formula	case	functional	remark	result
atomic fluorine adsorbed on Si-terminated NbSi2(10-12)	-	RPBE//rev-vdW-DF2	the same calculation in rev-vdW-DF2 missed its lab check	E_ad (negative = bound) -4.64 eV; formation energy w.r.t. HF(g) + H2(g) -0.95 eV
HfCp2Me2 adsorbed on amorphous SiO2 with 4.1 F per nm²	coverage 0.69 per nm², intact	rev-vdW-DF2//r2SCAN+rVV10	not checked against measurements; one small patch, and a learned potential made the glass; the surface is metastable, as it has a lower form	energy of adsorption, negative when adsorption is favorable -0.60 eV
SiH3(NiPr2) adsorbed on clean Ge(100)-(2×2), primitive cell, buckled dimers	molecular adsorption, coverage 0.78 nm⁻²	rev-vdW-DF2//r2SCAN+rVV10	the same calculation in r2SCAN+rVV10 missed its lab check	energy of adsorption, negative when adsorption is favorable -0.80 eV
HI adsorbate on Mo(321)	-	RPBE//rev-vdW-DF2	the same calculation in rev-vdW-DF2 missed its lab check	E_ad (negative = bound) -0.42 eV